DFT (PBE) run on Co3Au (space group #221) finished: net spin moment = 1.33 Bohr magnetons per atom
DFT (PBE) run on RhCo (space group R-3m), (11-20) surface, 5.3 Å film finished: net spin moment = 1.45 Bohr magnetons per atom
r2SCAN meta-GGA run on NiPd3 (space group Pm-3m) (remark: doubtful) finished: net spin moment = 0.52 Bohr magnetons per atom
WC run on CoFe, thin (010)-oriented layer, slab thickness ca. 12 Å, Miller indices {110} in the underlying cubic lattice, W substitution at the outermost Fe positions finished: net spin moment = 1.39 Bohr magnetons per atom
DFT-LDA run on Fe3CoB2 (space group Fmm2), (110) surface, 3.6 Å film finished: net spin moment = 1.24 Bohr magnetons per atom
DFT (PBE) run on CoPdNi(11-20) surface (space group #156), t_film = 5.3 Å finished: net spin moment = 0.98 Bohr magnetons per atom
vdW-DF-cx run on FePt, thin (110)-oriented layer, ~8 Å thick, outermost Fe replaced by Mn finished: net spin moment = 1.92 Bohr magnetons per atom
DFT (PBEsol) run on TaW, (100) film, about 8 Å thick, with V for the outermost Ta finished: net spin moment = 0.31 Bohr magnetons per atom
DFT-LDA run on cubic antiperovskite Mn3AgN finished: net spin moment = 1.91 Bohr magnetons per atom
DFT (PBEsol) run on MoCoSi (space group #216) finished: net spin moment = 0.18 Bohr magnetons per atom
RPBE run on FeCoTe2(100) surface (space group #44), t_film = 9.8 Å (remark: doubtful) finished: net spin moment = 0.40 Bohr magnetons per atom
DFT (PBE) run on Nb2MnSi6 (space group #21) finished: net spin moment = 0.10 Bohr magnetons per atom
DFT-LDA run on Mn2VSbTe5 (space group #156), freestanding sheet, layer count 1 finished: net spin moment = 1.27 Bohr magnetons per atom
DFT (PBE) run on ordered Mg0.5Cd0.5CuO2 (space group #6) (remark: doubtful: the run may have ended in a false, metastable or unconverged electronic or spin state) finished: net spin moment = 0.00 Bohr magnetons per atom
PBE+U run on rutile VO2(001) surface, t_film = 7.0 Å finished: net spin moment = 0.33 Bohr magnetons per atom
DFT-LDA run on MnSe (space group Fm-3m), (001) surface, 7.7 Å film finished: net spin moment = 2.12 Bohr magnetons per atom